Calculated properties

crystal	case	theory	remark	total energy minus that of the AbbA BaC structure [meV per unit cell]	interlayer separation measured between the facing planes of atoms [Å]	Δφ (electrostatic potential in vacuum, above minus below) [mV]
bilayer of PtSSe (S-Pt-Se from the bottom) on GaS midway between AbbA BaC and AbbA CbA stacking	site letters run upward, cations lowercase and anions uppercase, layers constrained to equal in-plane lattice constants	LDA	not checked against measurements	12.51	2.983	496.0